DFT results

ωB97M-V/SMD//B3LYP-D4 predicts that the second transition state in the aqueous cleavage of the Si-O bond of SiH(CH3)2-OSiH3 (a cluster model of a silylated oxide or low-k film) by water (helped by H3PO4) (3 further explicit waters, etchant at 1 mol/L, associative path; at this point: Si-O breaks and H transfer) has a Si-O Wiberg bond order (bond to the leaving group) of 0.19, an intrinsic atomic orbital charge on the central Si of 1.35 e and an intrinsic atomic orbital charge on the leaving O of -0.87 e. PBE0-D3(BJ)/SMD//B3LYP-D4 gives the cleavage by aqueous HCl of the Hf–N bond in a HfF₃-NHHf(OH)₃ cluster modeling the oxidized surface of hafnium nitride (microsolvated by 3 additional H2O, c(preassociated etchant) = 1 mol/L, entering ligand first adds to the metal center) (remark: this method missed its lab check; includes the metal's uptake of water; the metal may hold too few waters; forms with a further bridge, which can be much lower, were left out) a Gibbs energy of the reactant complex relative to the separated reactants (25 °C) of -174.8 kJ/mol, a Gibbs energy of the first transition state relative to the separated reactants (Hf-Cl forms, 25 °C) of -139.1 kJ/mol, a Gibbs energy of the intermediate relative to the separated reactants (with the bond whole and a new group other than water on the metal, 25 °C) of -189.5 kJ/mol, a Gibbs energy of the second transition state relative to the separated reactants (Hf-N breaks, 25 °C) of -128.9 kJ/mol and a Gibbs energy of the product complex relative to the separated reactants (25 °C) of -237.7 kJ/mol.